DFT results

## MgAg2SiS4 in I-42m
DFT (PBEsol) results
bulk elastic modulus: 68 GPa

## Ru-Pt-Zn-Al compound RuPtZnAl in No. 216, neutral aluminum-on-ruthenium antisite, relative to the pure elements, supercell of 32 atoms
BEEF-vdW results
remark: doubtful: it includes the strain energy of another functional's geometry
E_f: 0.69 eV